Computed values

1. antifluorite potassium sulphide: r2SCAN+rVV10 energy of formation -1.3 eV per atom [experiment: formation enthalpy = -88 kcal/mol, or -1.27 eV/atom (298 K)]
2. Ni2PaTeO8 [Cmmm, No. 65]: r2SCAN+U sizes of spin moments (with spin-orbit coupling, Ni) 1.57 μB, net spin moment (with spin-orbit coupling) 3.05 μB per formula unit
3. Ti6Mn5Ga [Immm]: r2SCAN volume 15 Å³ per atom
4. CsCuC2 [P42/mmc, No. 131]: r2SCAN field gradient Vzz (Cs) -6.53 ×10²¹ V/m², field gradient's asymmetry (Cs) 0.00, quadrupole coupling size (Cs) 0.542 MHz, highest NQR line (Cs) 0.116 MHz, field gradient Vzz (Cu) -18.8 ×10²¹ V/m², field gradient's asymmetry (Cu) 0.01
5. Yb2O2(CN2) [P-3m1]: r2SCAN electron mass (in the ab plane) 33 m_e, electron mass (along c) 48 m_e
6. Ag4(SeO4)I2 [Pna21, No. 33]: r2SCAN shifted to the HSE06 gap computed onset above band gap 0.73 eV, onset of direct absorption at 10 per μm 3.77 eV, direct absorption at 589 nm 0.00 per μm, efficiency of an ideal solar cell 0.5 μm thick by direct absorption 7.5 %
7. MnSc6O12 [R-3, No. 148]: r2SCAN+U volume 11 Å³ per atom
8. Fe3W(PO4)6 [R3, No. 146]: r2SCAN+U elastic constant (C11) 92.2 GPa, elastic constant (C12) 7.3 GPa, elastic constant (C13) 30.3 GPa, elastic constant (C33) 68.6 GPa, elastic constant (C44) 45.7 GPa, elastic constant (C14) -5.6 GPa
9. Zr5Fe2Bi [I4/mcm]: r2SCAN largest spin moment within a sphere 2.29 μB, best other order less best altermagnet -108 meV per magnetic atom
10. Ca10O(PO4)6 [P-6]: r2SCAN mean Bader charge (Ca) 1.65 e, mean Bader charge (P) 3.87 e, mean Bader charge (O) -1.59 e
11. Ag2FeGeS4 [I-42m, No. 121]: r2SCAN elastic constant (C11) 78.8 GPa, elastic constant (C12) 58.2 GPa, elastic constant (C13) 55.5 GPa, elastic constant (C33) 92.1 GPa, elastic constant (C44) 22.7 GPa, elastic constant (C66) 34.5 GPa
12. alpha-Na2CuP2O7: r2SCAN nearest neighbours (P–O) 1.49 Å, nearest neighbours (Cu–O) 1.94 Å, nearest neighbours (Na–O) 2.25 Å